Task: estimate the DFT-LDA result for Ru4GeSi (P-6m2, No. 187) (remark: doubtful: it includes the strain energy of another functional's geometry).
Answer: formation energy per atom 0.0 eV atom⁻¹

Q: What does GGA-PBE give for ZnMnCd2O4 (Cm, No. 8)?
A: The formation energy per atom is -1.2 eV atom⁻¹.

Task: estimate the DFT-LDA result for PtSnSe4 (C2/m, No. 12) (remark: doubtful: it includes the strain energy of another functional's geometry).
Answer: formation energy per atom -0.4 eV atom⁻¹

Q: What does r2SCAN+D3(BJ) give for Al4Te2SeS (P31m) (remark: doubtful: it includes the strain energy of another functional's geometry)?
A: The formation energy per atom is -0.6 eV atom⁻¹.

Q: What does PET-MAD-S 1.6 (machine-learned potential) give for InCuKS3 (Imm2, No. 44)?
A: The formation energy per atom is -0.5 eV atom⁻¹.

Task: estimate the GGA-PBE result for WLi8O6 (R-3, No. 148).
Answer: formation energy per atom -1.8 eV atom⁻¹

Task: estimate the MACE-MPA-0 (machine-learned potential) result for MoTiSe2Te2 (P3m1, No. 156) (remark: doubtful: it includes the strain energy of another functional's geometry).
Answer: formation energy per atom -0.6 eV atom⁻¹

Task: estimate the revPBE result for V2NbHfO8 (P2/m, No. 10) (remark: doubtful: it includes the strain energy of another functional's geometry).
Answer: formation energy per atom -2.5 eV atom⁻¹